[r2SCAN meta-GGA] 6H-perovskite Ba₃NdRu₂O₉ [P6₃/mmc, #194]: total moment (4f moments not included) = 0.00 μB per formula unit